Computed values

## substrate-free 1L 2H-MoSe2 with one W adatom
HSE06 hybrid DFT results
remark: the same atoms are lower as another defect; such sites, shapes and spins missed their lab check
height of tungsten above the surface atomic plane of the 2D layer (charge state +1): 0.03 Å
q_Bader(W), charge state +1: 0.80 e
nearest-neighbour W–Mo distance in charge state 0: 2.30 Å
q_Bader(W), charge state 0: 0.78 e
net spin polarization N_↑ − N_↓ in the -1 charge state: 1 μB
nearest-neighbour W–Mo distance in charge state -1: 2.27 Å